compound & system & method & remark & result \\
\hline
Si(111) with one H on each top Si atom & etch step (*Si)GeCl3 + Cl(g) → *Si• + GeCl4(g) (Cl• breaking the last Ge-Si back bond, from the Ge side), surface unit cell of 1.15 nm² & r2SCAN+rVV10 & this method missed its lab check on barriers; its electronic state is in doubt; semilocal DFT tends to lower or remove radicals' barriers; the saddle covers only a later part of the step; the saddle covers only part of the step & backward barrier from the adsorbed product state 0.59 eV \\
Si dangling bond back-bonded to two N and one O near the Si₄O₅N₂/Si(001) interface & 4.1 Å into the amorphous Si4O5N2 from interface 1, total charge 0, reaction: Si-H + HF → Si-F + H2 & r2SCAN+rVV10 & one path at one site in one model; an end point may not be fully relaxed; more than one step, with one saddle converged; the products have a lower arrangement; not checked against measurements & reverse reaction barrier 1.90 eV \\
α-quartz SiO2(0001) with 9.7 geminal silanols per nm² & etch step (*O)2SiF2 + HCl(g) → (*O)SiClF2 + *OH (HCl breaking the Si-O back bond), 1.44 nm² cell & HSE06-D3(BJ)//r2SCAN+rVV10 & r2SCAN+rVV10 missed its lab check on barriers; a higher saddle may lie on the way; the saddle covers only a later part of the step; the saddle covers only part of the step & activation energy of the reverse reaction 0.44 eV \\
Si dangling bond (two Si and one O back bonds) near the interface of HfO₂ on Si(001) with a SiO₂ interlayer & 0.5 Å into the Si from interface 4, the lower (001) face of Si against SiO2, total charge 0, reaction: Si-H + NH3 → Si-NH2 + H2 & r2SCAN+rVV10 & one path at one site in one model; the products have a lower arrangement; not checked against measurements & reverse reaction barrier 1.07 eV; energy change of the reaction (products minus reactants) 1.65 eV \\
Si(001) surface covered with SiO₂ & Si dangling bond (backed by three Si, a model of the Pb1 centre) near the interface, 0.6 Å into the Si from interface 2, total charge 0, reaction: Si• + H2 → Si-H + H & LC-ωPBE & one path at one site in one model; the products have a lower arrangement; the same calculation in HSE06 missed its lab check & reverse reaction barrier 0.10 eV; energy change of the reaction (products minus reactants) 0.89 eV \\
an O vacancy near the interface of amorphous HfO2 on amorphous In3GaZn2O8 & 2.9 Å into the amorphous In3GaZn2O8 from interface 1, total charge 0, reaction: the O vacancy + H2 → 2 H on its cations & HISS & one path at one site in one model; not checked against measurements & reverse reaction barrier 1.43 eV \\
HfO₂(001) (monoclinic phase, bare surface) & etch step CCl4(g) → CCl3 (near the surface, with no covalent bond to it) + Cl (on 2 Hf), where the CCl3 is held as a cation (CCl4 breaking its C-Cl bond), surface unit cell of 1.06 nm² & r2SCAN+rVV10 & not checked against measurements; the product is barely a minimum; the surface is metastable, as it has a lower form & activation energy of the reverse reaction 0.02 eV \\
V_O defect in the interface region of a-SiO₂ on a-InGaZnO₄ & 3.1 Å into the amorphous InGaZnO4 from interface 2, total charge 0, reaction: the O vacancy + H2 → 2 H on its cations & hybrid DFT (HSE06) & one path at one site in one model; an end point may not be fully relaxed; more than one step, with one saddle converged; the path dips below its end; not checked against measurements & reverse reaction barrier 1.03 eV \\
regular O site near the interface between amorphous In₂O₃ and amorphous HfO₂ on top of it & 2.6 Å into the amorphous In2O3 from interface 2, total charge +1, reaction: O-H → H on another O, sought towards the channel's middle & DFT (r2SCAN) & one path at one site in one model; the end differs between HSE06 and r2SCAN; not checked against measurements & reverse reaction barrier 0.17 eV; energy change of the reaction (products minus reactants) -0.06 eV \\
a Si dangling bond (backed by three C) near the interface of SiO2 on the polar faces of 4H-SiC (model 2) & 0.7 Å into the 4H-SiC from interface 1, the Si face, (0001), of 4H-SiC against SiO2, total charge 0, reaction: Si• + H2 → Si-H + H & RPBE & one path at one site in one model; the end is hardly a minimum; no saddle lies above both ends; the same calculation in HSE06 missed its lab check & reverse reaction barrier 0.00 eV \\
Si₀.₅Ge₀.₅(100)-(2×1), with one Cl on each dimer atom & etch step (*Si)SiCl3 + Cl(g) → *Si• + SiCl4(g) (Cl• breaking the last Si-Si back bond; once the site has reacted with 2 Cl2), surface unit cell of 1.22 nm² & HSE06-D3(BJ)//r2SCAN+rVV10 & this method missed its lab check on barriers; includes the strain of a crowded layer; one random arrangement of the alloy; other bonds change too; semilocal DFT tends to lower or remove radicals' barriers & backward barrier from the adsorbed product state 4.67 eV \\
Ge(110) surface with all other surface sites capped by H & reaction Ge2H6(g) → GeH3* + GeH3* (dissociative adsorption) at two bonded surface atoms (bare Ge and bare Ge), surface cell area 1.36 nm² & HSE06-D3(BJ)//r2SCAN+rVV10 & r2SCAN+rVV10 missed its lab check on barriers; other bonds change too; the product isn't quite the equation's & activation energy of the reverse reaction 0.92 eV \\
O vacancy near the interface of amorphous HfO₂ on monolayer WSe₂ & 2.0 Å into the amorphous HfO2 from interface 1, total charge +2, reaction: H in the O vacancy + H on a nearby anion → the vacancy + H2 & HSE06+D3(BJ) & one path at one site in one model; an end point may not be fully relaxed; not checked against measurements & reverse reaction barrier 0.26 eV \\
V_O defect in the interface region of a-Al₂O₃ on a-In₃GaZn₂O₈ & 1.4 Å into the amorphous Al2O3 from interface 2, total charge +2, reaction: H in the O vacancy + H on a nearby anion → the vacancy + H2 & HISS & one path at one site in one model; the products have a lower arrangement; not checked against measurements & reverse reaction barrier 0.53 eV \\
normal Zr-O bond near the interface of a-ZrO₂ on a-SiO₂ & 2.1 Å into the amorphous ZrO2 from interface 1, total charge 0, reaction: Zr-O + H2O → Zr-OH + H-O & r2SCAN+rVV10 & one path at one site in one model; the bonds that change differ from those named; an end point may not be fully relaxed; may include a change elsewhere in the stack; more than one step, with one saddle converged; the path dips below its end; not checked against measurements & reverse reaction barrier 0.50 eV \\
V_O defect in the interface region of a-ZrO₂ on a-Al₂O₃ & 1.8 Å into the amorphous ZrO2 from interface 1, total charge +1, reaction: H in the O vacancy → the vacancy + H on a nearby anion & DFT (r2SCAN) & one path at one site in one model; an end point may not be fully relaxed; the products have a lower arrangement; not checked against measurements & reverse reaction barrier 0.22 eV; energy change of the reaction (products minus reactants) 2.91 eV \\
regular O atom near the amorphous Al₂O₃/bixbyite In₂O₃(001) interface & 1.2 Å into the amorphous Al2O3 from interface 1, total charge +1, reaction: O-H → H on another O, sought towards the channel's middle & HISS & one path at one site in one model; the products have a lower arrangement; not checked against measurements & reverse reaction barrier 0.18 eV; energy change of the reaction (products minus reactants) 1.12 eV \\
near-interface Si dangling bond backed by three N, Si₃N₄ on the polar faces of Al₀.₂₅Ga₀.₇₅N & 5.1 Å into the amorphous Si3N4 from interface 2, the N face, (000-1), of Al0.25Ga0.75N against Si3N4, total charge 0, reaction: Si-H + H′2 → Si-H′ + HH′ & hybrid DFT (HSE06) & one path at one site in one model; the products have a lower arrangement; not checked against measurements & reverse reaction barrier 0.64 eV; energy change of the reaction (products minus reactants) 1.66 eV \\
a Ge dangling bond (backed by two Ge and one O) near the interface of Al2O3 on Ge(001) & 0.3 Å into the Ge from interface 2, the lower (001) face of Ge against Al2O3, total charge 0, reaction: Ge• + H2 → Ge-H + H & LC-ωPBE & one path at one site in one model; the released atom ends up bonded, not free; an end point may not be fully relaxed; more than one step, with one saddle converged; not checked against measurements & reverse reaction barrier 1.05 eV \\
β-Si3N4(0001) with 6.0 NH2 and 6.0 NH per nm² & etch step (*N)2SiF2 + HCOOH(g) → (*N)SiF2(OCHO) + *NH (HCOOH breaking the Si-N back bond; once the site has reacted with 1 HF; the site also has a dative bond to *NH2), 1.50 nm² cell & HSE06-D3(BJ)//r2SCAN+rVV10 with a ωB97M-V cluster correction & r2SCAN+rVV10 missed its lab check on barriers; other bonds change too & reverse barrier height 3.20 eV \\
AlN(101̄0) with all outermost Al and N atoms singly capped by F and H respectively & etch step *AlF + HF(g) → *AlF-F + H (on 1 N) (HF splitting its H-F bond), 0.93 nm² supercell & r2SCAN+rVV10 & not checked against measurements; a higher saddle may lie on the way; the saddle covers only a later part of the step; the saddle covers only part of the step & reverse barrier height 1.05 eV \\
a Si dangling bond (backed by two Si and one O) near the interface of HfO2 on Si(001) & 0.4 Å into the Si from interface 1, the upper (001) face of Si against HfO2, total charge 0, reaction: Si• + HF → Si-F + H & HISS & one path at one site in one model; the released atom ends up bonded, not free; an end point may not be fully relaxed; more than one step, with one saddle converged; not checked against measurements & reverse reaction barrier 1.26 eV \\
anatase TiO₂(001) with 4.7 terminal OH groups per nm², hydroxylated & etch step *Ti + *OH + HF(g) + NH3(g) → *Ti-F + H2O(g) + NH3(g) (HF turning OH into H2O, with NH3 as the proton's relay), surface unit cell of 1.28 nm² & ωB97M-V//r2SCAN+rVV10 & not checked against measurements; a barrierless path may exist; a higher saddle may lie on the way; the product is barely a minimum; the saddle covers only a later part of the step; the saddle covers only part of the step & backward barrier from the adsorbed product state 0.06 eV \\
2×1 reconstruction of the clean Ge(001) surface & reaction SiH3CH3(g) → SiH2CH3* + H* (dissociative adsorption; SiH2CH3 goes to the Ga atom and H to the Ge atom) at the two atoms of one dimer (bare Ge and bare Ga), surface cell area 2.56 nm² & rev-vdW-DF2//r2SCAN+rVV10 & r2SCAN+rVV10 missed its lab check on barriers; one fragment hasn't reached its own site; other bonds change too & activation energy of the reverse reaction 0.32 eV \\